First-principles data

Ga6V6Sc (Immm) / r²SCAN / magnetic moment per atom: 0.1 μ_B/atom
Co6SrS8 (R-3) / r²SCAN / magnetic moment per atom: 0.0 μ_B/atom